Computed values

Calculations on the reaction TiBr4* + SiI3* → TiBr3* + SiBrI3* on the Si-terminated C54-TiSi2(111) surface with rev-vdW-DF2 (remark: this method missed its lab check; further bonds break past the saddle; the top lies below the separated reactants or products) yield an E_act vs. separately adsorbed reactants of 0.71 eV. Calculations on CH3OH* + F* → CH3O* + HF* on Mo(110) (7.1 F/nm² precoverage) (simulation cell of 1.12 nm² in the surface plane) with RPBE//rev-vdW-DF2 (remark: the layer rearranges into a higher form than its reference, and a lower one may exist) yield an E_act vs. separately adsorbed reactants of 0.32 eV and a transition-state energy relative to that on the clean surface, both referenced to the gas phase of 0.36 eV. With r²SCAN+rVV10//rev-vdW-DF2, we obtain for the reaction Rh(acac)2* + O* → Rh(CH3C(O)CHC(CH2)O)(acac)* + OH* on Rh(211) (acac: acetylacetonate) (remark: the same calculation in rev-vdW-DF2 missed its lab check; the barrier may be too low, as DFT didn't follow the whole path; the slab's lower magnetic state isn't used) an E_act vs. separately adsorbed reactants of 1.15 eV. Calculations on the reaction Co(Me-amd)2* + H* → Co(Me-amd)* + HMe-amd* on Co/Si-terminated CoSi(100) (HMe-amd: N,N'-dimethylacetamidine, Me-amd: N,N'-dimethylacetamidinate) with rev-vdW-DF2 (remark: this method missed its lab check; the barrier may be too low, as DFT didn't follow the whole path; the barrier may be far too high, as the path may not begin at the reactant's lowest pose) yield an E_act vs. separately adsorbed reactants of 1.28 eV. With RPBE//rev-vdW-DF2, we obtain for the surface reaction CCHCHCHC(ads) + O(ads) → CCHCHCC(ads) + OH(ads) on Ru(10-15) an E_act vs. separately adsorbed reactants of 1.85 eV. Calculations on the reaction Ir(EtCp)(chd)* + O* → Ir(EtCp)* + cyclo[CH(O)CHCH2CH2CHCH]* on Ir(111) (chd: 1,3-cyclohexadiene) with optB88-vdW//rev-vdW-DF2 (remark: the same calculation in rev-vdW-DF2 missed its lab check; the path may rise further; only an estimate, as no saddle converged) yield an E_act vs. separately adsorbed reactants of 1.23 eV. With rev-vdW-DF2, we obtain for the reaction Al(CH3)3* + RhF6* → Al(CH3)3F* + RhF5* on Al/Rh-terminated RhAl(110) (remark: this method missed its lab check; a lower minimum lies just before the saddle; further bonds break past the saddle; the top lies below the separated reactants or products) an E_act vs. separately adsorbed reactants of -1.23 eV. With r²SCAN+rVV10//rev-vdW-DF2, we obtain for the reaction SiH4* + Cl* → SiH3* + HCl* on Si-terminated NiSi2(111) (remark: the same calculation in rev-vdW-DF2 missed its lab check; only an estimate, as no saddle converged) an E_act vs. separately adsorbed reactants of 1.30 eV. Calculations on the surface reaction SiH4(ads) + Cl(ads) → SiH3(ads) + HCl(ads) on W(110) with r²SCAN+rVV10//rev-vdW-DF2 (remark: the same calculation in rev-vdW-DF2 missed its lab check; only an estimate, as no saddle converged) yield an E_act vs. separately adsorbed reactants of 2.32 eV. With RPBE//rev-vdW-DF2, we obtain for the elementary step H2O(ads) + Cl(ads) → HCl(ads) + OH(ads) on the Si-terminated (10-12) surface of NbSi2 an E_act vs. separately adsorbed reactants of 0.77 eV. Calculations on the reaction MoO2Br2* + SiH3* → MoO2Br* + SiH3Br* on Si-terminated hexagonal MoSi2(10-11) with optB88-vdW//rev-vdW-DF2 (remark: the same calculation in rev-vdW-DF2 missed its lab check) yield an E_act vs. separately adsorbed reactants of 1.35 eV. Calculations on the elementary step MoO(OH)N* + H* → MoON* + H2O* on β-Mo2N(001) with mixed Mo/N termination with optB88-vdW//rev-vdW-DF2 (remark: the same calculation in rev-vdW-DF2 missed its lab check; the saddle is only one stage's, and another may be higher; DFT didn't follow the whole path) yield an E_act vs. separately adsorbed reactants of 1.82 eV. With r²SCAN+rVV10//rev-vdW-DF2, we obtain for the reaction TiH(N(CH3)2)2Cl* + H* → Ti(N(CH3)2)2Cl* + H2* on Al-terminated γ-TiAl(110) (remark: the same calculation in rev-vdW-DF2 missed its lab check; the saddle is only one stage's, and another may be higher; DFT didn't follow the whole path; the slab's lower magnetic state isn't used) an E_act vs. separately adsorbed reactants of 1.43 eV.